Simulation summary

amorphous In-Ga oxide (In:Ga = 1:5), O atom (bonded to 3 Ga; 3.50 Å from the defect) at interstitial H (charge -1; as a hydroxyl; nearest metals In at 2.5 Å, Ga at 2.6 Å, Ga at 2.6 Å, In at 3.0 Å and Ga at 3.2 Å) by r²SCAN (remark: not checked against measurements; a learned potential made the glass; metals trap two of the electrons, and in HSE06 such forms are almost never as stable as charge +1; without the cell's charged background, about 0.2 eV higher per unit of positive charge; with the core hole its sign may differ) -> O 1s binding energy shift in the initial-state approximation, relative to the O mean in the pristine film 0.20 eV, O 1s binding energy shift without final-state effects, relative to the same atom in the absence of the defect 0.02 eV